Simulation summary

DD-PBE0 on HSE06 geometries gives the (N_{O} + Mg_{Ti}) complex in anatase (TiO2) (charge 0, spin 1/2, about Cs symmetry, nucleus: Ti with 5 O at 1.77 to 2.06 Å and 1 N at 2.02 Å, 2.02 Å from the atom with the most spin) an A_iso(⁴⁷Ti) of 3.37 MHz, a ⁴⁷Ti anisotropic hyperfine coupling b (A∥ = a + 2b) of 0.41 MHz and a ∫(ρ↑ − ρ↓) dV over the atom's Voronoi cell of 0.004 electrons.